Calculated properties

formula & space group & system & theory & remark & result \\
\hline
monoclinic HfO$_2$ & - & W$_{Hf}$-Zr$_{Hf}$ complex, charge +2, atom: W with 7 O at 1.87 to 2.19 Å, part of the defect & r2SCAN ΔSCF & such values missed their lab check, which had only other elements & W 4f core-level shift with respect to W_Hf in the +2 charge state -0.02 eV; initial-state contribution to the W 4f core-level shift relative to substitutional W on the Hf site in charge state +2 -0.02 eV; final-state component of the W 4f CLS (vs. W_Hf with q = +2) 0.00 eV \\
ordered Hf$_{0.5}$Zr$_{0.5}$O$_2$ & No. 7 & Sc$_{Hf}$-W$_{Hf}$ complex, polar orthorhombic phase, Hf and Zr in alternate (001) planes, charge +1, atom: W with 7 O at 1.81 to 2.21 Å, part of the defect & HSE06 ΔSCF on r2SCAN geometries & such values missed their lab check, which had only other elements & W 4f core-level shift with respect to W_Hf in the +2 charge state -0.19 eV \\
amorphous HfO2 on monolayer WS2 & - & W atom (bonded to 5 S at 2.37 to 2.40 Å; 2.4 Å from the defect's centre; 3.0 Å into the monolayer WS2 from the other interface) at an S vacancy (charge 0; 1.5 Å into the monolayer WS2 from the interface) in a stack & PBEsol ΔSCF on HSE06+D3(BJ) geometries & atoms' shifts narrowly missed their lab check; one small model of the interface & ΔE$_B$(W 4f) relative to the same atom in the defect-free system -0.08 eV; W 4f core-level shift in the initial-state approximation, with respect to the same atom in the absence of the defect 0.00 eV; final-state component of the W 4f CLS vs. the same atom in the defect-free cell -0.08 eV \\
orthorhombic-phase Hf$_{0.5}$Zr$_{0.5}$O$_2$ layer contacted on both sides by tungsten (001) & - & W atom (bonded to 1 O at 2.09 Å, 6 W at 2.50 to 3.14 Å and 1 La at 3.41 Å; bonded to the added La; in the electrode's outer plane that the polarization points towards) at La on Hf's site (2.4 Å into the orthorhombic Hf0.5Zr0.5O2 from the electrode's outer plane that the polarization points towards) in a stack & LAK ΔSCF on r2SCAN geometries & atoms' shifts narrowly missed their lab check; one small model of the interface & ΔE$_B$(W 4f) relative to the same atom in the defect-free system -0.12 eV \\